[r2SCAN] Ni12SnGe3 [P4/mmm, No. 123]: number of 4s electrons per germanium atom in filled states = 1.5, occupied Ge 4s band center relative to the Fermi level = -9.79 eV, number of 4p electrons per germanium atom in filled states = 3.0, occupied Ge 4p band center relative to the Fermi level = -4.94 eV